DFT results

## Fr3SbTe3 (No. 15)
HSE results
theoretical minimum vertical gap between the valence and conduction bands: 1.74 eV

## Y2ZrO5 (Cmcm)
r2SCAN, of the electrons alone, at long wavelengths results
birefringence δ: 0.048
refraction index: 1.909

## ZnCuLaSrSi2 (No. 156)
r²SCAN results
magnetization M: 0.00 μ_B/atom

## Li3TaO4 (I-43m), ion: H, by: interstitial, directions: 3
HSE06 (on a learned potential's structures, which DFT didn't relax again where its forces were small, with any size correction from that potential's own relaxations, and in HSE06's lattice) results
energy barrier for interstitial hydrogen migration in three dimensions with the HSE06 hybrid functional: 0.35 eV

## PdHf4Ge4 (No. 62)
r²SCAN results
average volume per atom: 17.9 Å³ per atom

## RhGaMn2Zn2O8 (No. 96)
r²SCAN results
shear modulus: 64 GPa
Young's modulus E: 173 GPa

## AuPt2Se6 (No. 12)
r2SCAN+rVV10 results
ρ_calc: 9.46 g/cm^3
ΔE vs. competing phases: 54 meV atom⁻¹
cohesive energy (E_coh): 3.82 eV per atom
N(EF): 0.50 per eV per atom

## Zr2NaN3 (No. 164), (10-12)-oriented surface
r²SCAN results
γ_surf: 1.25 J/m²

## Ir3O7 (P-1)
r²SCAN results
average volume per atom: 10.9 Å³ per atom

## Cu2SrGeSe2S2 (No. 152)
a search for surface states (r2SCAN) results
semilocal-DFT surface bandgap: 1.21 eV

## Sn2Ga14Mg12Se21S14 (No. 147)
HSE06+D3 results
theoretical band gap Eg: 0.76 eV

## AgRbF4 (No. 140), (100)-oriented surface
r2SCAN+rVV10 results
E_vac − E_VBM: 8.27 eV